Computed values

## hydrolytic cleavage of the germanium–silicon bond of the SiGe model compound Ge(OH)3-SiH3 by H2O in an aqueous medium, +3 explicit H2O, pure H2O, associative
ωB97M-V/SMD//B3LYP-D4 results
remark: this method missed its lab check; ωB97M-V's barriers for Ge and SiGe are far above those from measured etch rates
gas-phase ΔEel part of the activation Gibbs energy at 25 °C: 140.4 kJ mol⁻¹
continuum solvation contribution to the Gibbs energy of activation at 25 °C: -14.9 kJ mol⁻¹
zero-point vibrational energy (ZPVE) contribution to the Gibbs energy of activation at 25 °C: 2.0 kJ mol⁻¹
thermal enthalpy term in the activation free energy at 25 °C: -3.3 kJ mol⁻¹
entropic contribution (−TΔS‡) to the Gibbs free energy of activation at 25 °C: 47.7 kJ mol⁻¹

## the aqueous cleavage of the Sn-O bond of Sn(CH3)(OH)2-OSn(OH)2CH3 (a cluster model of a tin-oxo resist) by HO2⁻ (keeping its O-O bond), 3 further explicit waters, etchant at 1 mol/L, a path on which the metal first binds the new group
ωB97M-V/SMD//B3LYP-D4 results
remark: this method missed its lab check; rough, as its top isn't a saddle; the metal has fewer neighbors than in many solids, so may react far more easily than its film; the metal may hold too few waters; ωB97M-V's barriers on metals are below measured ones; forms with a further bridge, which can be much lower, were left out
gas-phase ΔEel part of the activation Gibbs energy at 25 °C: 57.9 kJ mol⁻¹
continuum solvation contribution to the Gibbs energy of activation at 25 °C: -15.3 kJ mol⁻¹
zero-point vibrational energy (ZPVE) contribution to the Gibbs energy of activation at 25 °C: -4.5 kJ mol⁻¹
thermal enthalpy term in the activation free energy at 25 °C: -0.7 kJ mol⁻¹
entropic contribution (−TΔS‡) to the Gibbs free energy of activation at 25 °C: -0.4 kJ mol⁻¹

## H3O⁺-assisted cleavage of the Si–O bond by HF in water for the Si(OH)3-OSi(OH)3 cluster model of SiO2, reactants plus 3 explicit H2O, preformed etchant complex conc. 1 M, associative mechanism
ωB97M-V/SMD//B3LYP-D4 results
remark: this method missed its lab check
gas-phase ΔEel part of the activation Gibbs energy at 25 °C: -119.2 kJ mol⁻¹
continuum solvation contribution to the Gibbs energy of activation at 25 °C: 93.0 kJ mol⁻¹
zero-point vibrational energy (ZPVE) contribution to the Gibbs energy of activation at 25 °C: 21.5 kJ mol⁻¹
thermal enthalpy term in the activation free energy at 25 °C: -5.1 kJ mol⁻¹
entropic contribution (−TΔS‡) to the Gibbs free energy of activation at 25 °C: 67.8 kJ mol⁻¹

## Si cluster model SiH2(OH)-SiH2F undergoing Si-Si oxidation by aqueous peroxyacetic acid, with 3 extra water molecules treated explicitly, 1 mol L⁻¹ etchant, oxidation via a multistep mechanism
ωB97M-V/SMD//B3LYP-D4 results
remark: this method missed its lab check
gas-phase ΔEel part of the activation Gibbs energy at 25 °C: 27.2 kJ mol⁻¹
continuum solvation contribution to the Gibbs energy of activation at 25 °C: -28.6 kJ mol⁻¹
zero-point vibrational energy (ZPVE) contribution to the Gibbs energy of activation at 25 °C: 8.6 kJ mol⁻¹
thermal enthalpy term in the activation free energy at 25 °C: -3.8 kJ mol⁻¹
entropic contribution (−TΔS‡) to the Gibbs free energy of activation at 25 °C: 60.8 kJ mol⁻¹

## the aqueous cleavage of the Si-O bond of Si(OH)2-O in the ring Si(OH)2O(SiH2O)4 (a cluster model of SiO2) by F⁻, 3 further explicit waters, etchant at 1 mol/L, associative path
ωB97M-V/SMD//B3LYP-D4 results
remark: this method missed its lab check
gas-phase ΔEel part of the activation Gibbs energy at 25 °C: -117.3 kJ mol⁻¹
continuum solvation contribution to the Gibbs energy of activation at 25 °C: 90.2 kJ mol⁻¹
zero-point vibrational energy (ZPVE) contribution to the Gibbs energy of activation at 25 °C: 15.6 kJ mol⁻¹
thermal enthalpy term in the activation free energy at 25 °C: -6.6 kJ mol⁻¹
entropic contribution (−TΔS‡) to the Gibbs free energy of activation at 25 °C: 72.3 kJ mol⁻¹

## OH⁻-mediated Ge–Ge scission of Ge(SiH3)2(OH)-GeH3 (a cluster representing SiGe) in aqueous medium, extra explicit waters: 3, etchant: 1 M, mechanism: associative
ωB97M-V/SMD//B3LYP-D4 results
remark: this method missed its lab check; ωB97M-V's barriers for Ge and SiGe are far above those from measured etch rates
gas-phase ΔEel part of the activation Gibbs energy at 25 °C: -63.7 kJ mol⁻¹
continuum solvation contribution to the Gibbs energy of activation at 25 °C: 90.5 kJ mol⁻¹
zero-point vibrational energy (ZPVE) contribution to the Gibbs energy of activation at 25 °C: 9.8 kJ mol⁻¹
thermal enthalpy term in the activation free energy at 25 °C: -0.7 kJ mol⁻¹
entropic contribution (−TΔS‡) to the Gibbs free energy of activation at 25 °C: 55.9 kJ mol⁻¹

## the aqueous cleavage of the B-F bond of [B(OH)F2-F]⁻ by water (helped by HF), 3 further explicit waters, etchant at 1 mol/L, dissociative path
ωB97M-V/SMD//B3LYP-D4 results
remark: this method missed its lab check; rough, as its top isn't a saddle
gas-phase ΔEel part of the activation Gibbs energy at 25 °C: -60.8 kJ mol⁻¹
continuum solvation contribution to the Gibbs energy of activation at 25 °C: 94.3 kJ mol⁻¹
zero-point vibrational energy (ZPVE) contribution to the Gibbs energy of activation at 25 °C: 3.2 kJ mol⁻¹
thermal enthalpy term in the activation free energy at 25 °C: 2.3 kJ mol⁻¹
entropic contribution (−TΔS‡) to the Gibbs free energy of activation at 25 °C: 45.0 kJ mol⁻¹

## the aqueous cleavage of the Si-O bond of Si(CH3)(OH)2-OSi(OH)3 (a cluster model of a low-k organosilicate) by HF2⁻, 3 further explicit waters, etchant at 1 mol/L, associative path
ωB97M-V/SMD//B3LYP-D4 results
remark: this method missed its lab check
gas-phase ΔEel part of the activation Gibbs energy at 25 °C: -111.2 kJ mol⁻¹
continuum solvation contribution to the Gibbs energy of activation at 25 °C: 79.9 kJ mol⁻¹
zero-point vibrational energy (ZPVE) contribution to the Gibbs energy of activation at 25 °C: 15.4 kJ mol⁻¹
thermal enthalpy term in the activation free energy at 25 °C: -5.9 kJ mol⁻¹
entropic contribution (−TΔS‡) to the Gibbs free energy of activation at 25 °C: 66.8 kJ mol⁻¹

## aqueous cleavage of the Si-C bond of Si(OH)3-CH2NH2 (a cluster model of a low-k film, as made or after a plasma) by acid hydrolysis with H3O⁺, extra explicit waters: 3, etchant: 1 M, mechanism: associative
ωB97M-V/SMD//B3LYP-D4 results
remark: this method missed its lab check
gas-phase ΔEel part of the activation Gibbs energy at 25 °C: 133.9 kJ mol⁻¹
continuum solvation contribution to the Gibbs energy of activation at 25 °C: 29.2 kJ mol⁻¹
zero-point vibrational energy (ZPVE) contribution to the Gibbs energy of activation at 25 °C: -5.9 kJ mol⁻¹
thermal enthalpy term in the activation free energy at 25 °C: -3.4 kJ mol⁻¹
entropic contribution (−TΔS‡) to the Gibbs free energy of activation at 25 °C: 5.9 kJ mol⁻¹

## aqueous oxidation of the Ge-H bond of GeH(GeH3)2-H (a cluster model of germanium) by peracetic acid with HF, +3 explicit H2O, [preassociated etchant] = 1 M, one-step oxidation
ωB97M-V/SMD//B3LYP-D4 results
remark: this method missed its lab check; B3LYP-D4 and ωB97M-V disagree, so the saddle may be misplaced; probably too high, as this functional overestimates saddles with a long O-O bond; ωB97M-V's barriers for Ge and SiGe are far above those from measured etch rates
gas-phase ΔEel part of the activation Gibbs energy at 25 °C: 99.6 kJ mol⁻¹
continuum solvation contribution to the Gibbs energy of activation at 25 °C: -21.6 kJ mol⁻¹
zero-point vibrational energy (ZPVE) contribution to the Gibbs energy of activation at 25 °C: -4.8 kJ mol⁻¹
thermal enthalpy term in the activation free energy at 25 °C: 2.9 kJ mol⁻¹
entropic contribution (−TΔS‡) to the Gibbs free energy of activation at 25 °C: 47.2 kJ mol⁻¹

## the aqueous oxidation of the In-P bond of In(OH)2(H2O)-PH2 (a cluster model of InP) by HO2⁻, 3 further explicit waters, etchant at 1 mol/L, multistep oxidation
ωB97M-V/SMD//B3LYP-D4 results
remark: this method missed its lab check; B3LYP-D4 and ωB97M-V disagree, so the saddle may be misplaced; probably too high, as this functional overestimates saddles with a long O-O bond; the metal has fewer neighbors than in many solids, so may react far more easily than its film; the metal may hold too few waters; ωB97M-V's barriers on metals are below measured ones
gas-phase ΔEel part of the activation Gibbs energy at 25 °C: 145.6 kJ mol⁻¹
continuum solvation contribution to the Gibbs energy of activation at 25 °C: -7.8 kJ mol⁻¹
zero-point vibrational energy (ZPVE) contribution to the Gibbs energy of activation at 25 °C: -14.1 kJ mol⁻¹
thermal enthalpy term in the activation free energy at 25 °C: 4.9 kJ mol⁻¹
entropic contribution (−TΔS‡) to the Gibbs free energy of activation at 25 °C: -13.2 kJ mol⁻¹

## aqueous-phase Ge–H bond cleavage by H2O in a Ge(GeH3)(OH)2–H cluster representing germanium, +3 explicit H2O, pure H2O, associative
ωB97M-V/SMD//B3LYP-D4 results
remark: this method missed its lab check; ωB97M-V's barriers for Ge and SiGe are far above those from measured etch rates
gas-phase ΔEel part of the activation Gibbs energy at 25 °C: 79.3 kJ mol⁻¹
continuum solvation contribution to the Gibbs energy of activation at 25 °C: 27.1 kJ mol⁻¹
zero-point vibrational energy (ZPVE) contribution to the Gibbs energy of activation at 25 °C: -5.4 kJ mol⁻¹
thermal enthalpy term in the activation free energy at 25 °C: -2.8 kJ mol⁻¹
entropic contribution (−TΔS‡) to the Gibbs free energy of activation at 25 °C: 49.9 kJ mol⁻¹